Simulation summary

otherwise clean GaSb(110), reaction H2(g) + Cl* → H* + HCl(g) (exchange with a surface group; the molecule's H atom bonds to the surface group's Cl atom, and the rest of the molecule stays on the surface) at a surface Ga atom, a neighbouring Sb bears H, 1.58 nm² cell by ωB97M-V//r²SCAN+rVV10 (remark: not checked against measurements) => adsorption energy before reaction (negative if bound) -0.14 eV, reaction energy from separated reactants to separated products 1.10 eV, pre-desorption reaction energy, from separated reactants to adsorbed products 0.64 eV, E_des of the gaseous product 0.47 eV
SiO2 on the polar faces of GaN, Si atom (bonded to 3 O at 1.56 Å; 2.1 Å from the defect's centre; 3.9 Å into the amorphous SiO2 from the interface at the Ga face (0001) of GaN) at an O vacancy (charge +2; 2.5 Å into the amorphous SiO2 from the interface at the Ga face (0001) of GaN) in a stack by DFT-HSE06 (remark: one small model of the interface; a bond of the stack has broken; this charge may be bound only by the small cell) => IAO-derived net atomic charge q(Si) in the ground state 1.91 e
gaseous TeH(OSiMe3), name: hydrido(trimethylsiloxo)tellurium by G0W0@ωB97X-D3(BJ)//ωB97X-D3(BJ) => binding energy of occupied level 1, counted from the highest, with levels of like energy grouped 8.3 eV
bare Ir(111), band of the C-C stretch of CH3 bonded to C (2 modes per cell) at the reacting site after the step ZnEt* → Zn* + Et* (earlier: ZnEt2 dissociates at its bond to Et), 1.0 nm² cell by rev-vdW-DF2 (remark: such values missed their lab check in r2SCAN+rVV10; the product may have lower forms) => intensity-weighted band center in the harmonic approximation 1000 1/cm
reactant complex of the gas-phase oxidative addition Rh(C2H4)Cp + H2S → RhH(C2H4)Cp(SH), spin multiplicity 1 by r²SCAN-D4//ωB97X-D3(BJ) (remark: not checked against measurements) => enthalpy at 298 K with respect to the infinitely separated reactants -120.4 kJ/mol
gaseous PMe2(NiPr2), name: (diisopropylamino)dimethylphosphine by PBE0-D3(BJ)//ωB97X-D3(BJ) (remark: not checked against measurements) => vertical ionization energy 7.56 eV, adiabatic ionization energy 6.83 eV
baddeleyite (zirconium(IV) oxide), Ge_Zr-Ge_Zr pair, charge -2, atom: O with 1 Ge at 1.86 Å and 2 Zr at 2.20 to 2.24 Å, 1.9 Å from the defect by PBEsol ΔSCF on r²SCAN geometries (remark: such values missed their lab check) => O 1s core-level shift relative to the same site in the perfect crystal -0.51 eV, O 1s core-level binding energy shift relative to the average over O sites in the perfect crystal -0.29 eV
diffusion of the pair of substitutional Mg and a vacancy on Si sites in bulk tetragonal MoSi2 by DFT-r2SCAN (remark: this method missed its lab check) => Em 0.86 eV
lanthanum-doped Hf0.25Zr0.75O2 in the polar Pca2_1 phase, La on 6.25% of cation sites with compensating V_O on 1.56% of O sites, 0 GPa, Zr23Hf7La2O63 quasirandom supercell, single configuration by r²SCAN+rVV10 => average QTAIM atomic charge of La 2.14 e, average QTAIM atomic charge of Zr 2.69 e, average QTAIM atomic charge of Hf 2.72 e, average QTAIM atomic charge of O -1.35 e
In-Zn-O in the amorphous phase (In:Zn at. ratio 1:1), O atom (bonded to 3 In and 1 Zn; 3.05 Å from the defect) at an O vacancy (charge 0; the missing O was bonded to 2 In and 2 Zn; nearest metals Zn at 1.7 Å, In at 1.8 Å, In at 2.1 Å, Zn at 2.3 Å and Zn at 3.0 Å) by DFT-r2SCAN (remark: such values missed their lab check; a learned potential made the glass) => oxygen-17 quadrupolar coupling C_Q -3.28 MHz, electric field gradient asymmetry parameter 0.85
gaseous Pt(MeCp)Me2(NH2), name: amidodimethyl(methylcyclopentadienyl)platinum by ωB97X-D3(BJ) => zero-point vibrational energy 5.810 eV
electron-impact dissociative ionization of gaseous PdH(hfac) to neutral PdH and a rearranged hfac⁺ cation, with 2 electrons leaving, hfac: hexafluoroacetylacetonato by PBE0-D3(BJ)//ωB97X-D3(BJ) (remark: not checked against measurements) => thermodynamic threshold energy at 0 K 12.81 eV